Calculated properties

3C-silicon carbide, Zn atom occupying a C lattice site, net charge: +1, unpaired electrons: 3, free-carrier scattering omitted / PBEsol (partly with r2SCAN force constants) + T-matrix and Boltzmann transport (remark: the same calculation in r2SCAN missed its lab check on dopants that give free carriers; the defect's scattering is probably a little low; leaves out scattering by the defect's spin or reorientation; may not be converged in the phonon mesh; from a small supercell, whose images affect the defect strongly) / concentration of defects at which the phonon thermal conductivity at 300 K falls by 10%: 2.3e+18 cm^-3 / concentration of defects at which the phonon thermal conductivity at 300 K falls by 50%: 5.2e+19 cm^-3